Simulation summary

Crystal & System & Functional & Remark & Result \\
\hline
cluster of 5 Co atoms on adsorbate-free Si(100) in the p(2×2) buckled-dimer reconstruction & lowest total energy among the structures sampled, no cluster-surface reaction & rev-vdW-DF2 & the same calculation in r2SCAN+rVV10 missed its lab check; an atom lies within the surface; may include a change of the surface itself; rests on an intact structure that is metastable against reacting with the surface; its magnetic state differs between methods & adatom detachment energy (one atom, final state an isolated adatom) 0.57 eV \\
a 5-atom Pt cluster on bare cubic TaN(100), distorted & lowest form found, unreacted with the surface & GGA-PBEsol & the same calculation in r2SCAN+rVV10 missed its lab check; rests on an intact structure that is metastable against reacting with the surface; a soft, vacancy-free slab, unlike the real crystal & adatom detachment energy (one atom, final state an isolated adatom) 1.09 eV; fragmentation energy into adsorbed clusters of 3 and 2 atoms 1.25 eV \\
adsorbed copper cluster of 6 atoms on the clean Ti-terminated TiN(111) surface & lowest total energy among the structures sampled, no cluster-surface reaction & r2SCAN+rVV10 & this method missed its lab check; a larger cell may hold a lower, longer shape; the program warned about an electronic state; the slab's magnetism may be an artefact & adatom detachment energy (one atom, final state an isolated adatom) 0.39 eV \\
a 3-atom Ta cluster on monolayer MoS2 & lowest form found, unreacted with the surface & GGA-PBEsol & the same calculation in r2SCAN+rVV10 missed its lab check; a much lower form may have been missed; rests on an intact structure that is metastable against reacting with the surface & adatom detachment energy (one atom, final state an isolated adatom) 4.84 eV \\
a 5-atom Ag cluster on bare InP(110) & lowest form found, unreacted with the surface & r2SCAN+rVV10 & this method missed its lab check; an atom lies within the surface; may include a change of the surface itself; rests on an intact structure that is metastable against reacting with the surface; the flat form isn't level & adatom detachment energy (one atom, final state an isolated adatom) 0.27 eV \\
a 5-atom Ir cluster on Ir(111) & lowest form found, unreacted with the surface & GGA-PBEsol & the same calculation in r2SCAN+rVV10 missed its lab check; a larger cell may hold a lower, longer shape & adatom detachment energy (one atom, final state an isolated adatom) 1.66 eV \\
a 5-atom In cluster on Al(111) & lowest form found, unreacted with the surface & r2SCAN+rVV10 & this method missed its lab check; a larger cell may hold a lower, longer shape & adatom detachment energy (one atom, final state an isolated adatom) 0.28 eV \\
Pt5 cluster on Ti(0001) & lowest total energy among the structures sampled, no cluster-surface reaction & r2SCAN+rVV10 & this method missed its lab check; a larger cell may hold a lower, longer shape; the slab's magnetism may be an artefact & adatom detachment energy (one atom, final state an isolated adatom) 0.35 eV \\
a 5-atom Sn cluster on Ru(0001) & lowest form found, unreacted with the surface & r2SCAN+rVV10 & this method missed its lab check; the program warned about an electronic state & adatom detachment energy (one atom, final state an isolated adatom) 0.18 eV \\
a 3-atom Co cluster on monolayer WSe2 & lowest form found, unreacted with the surface & rev-vdW-DF2 & the same calculation in r2SCAN+rVV10 missed its lab check; an atom lies within the surface; rests on an intact structure that is metastable against reacting with the surface & adatom detachment energy (one atom, final state an isolated adatom) 0.56 eV \\
Ru_6/Gr & lowest total energy among the structures sampled, no cluster-surface reaction & rev-vdW-DF2 & the same calculation in r2SCAN+rVV10 missed its lab check; the program warned about an electronic state & adatom detachment energy (one atom, final state an isolated adatom) 2.98 eV \\
3-atom Cu cluster on bare bixbyite In2O3(111) & lowest total energy among the structures sampled, no cluster-surface reaction & r2SCAN+rVV10 & this method missed its lab check; rests on an intact structure that is metastable against reacting with the surface & adatom detachment energy (one atom, final state an isolated adatom) 0.59 eV \\